DFT results

PET-OMAD-S (machine-learned potential) predicts that RbNaCdSnS<sub>4</sub> (I-4) has a cell volume per atom of 27.1 Å3/atom.
DFT-r2SCAN gives MgAg<sub>6</sub>Al (P-6m2) a cell volume per atom of 17.0 Å3/atom.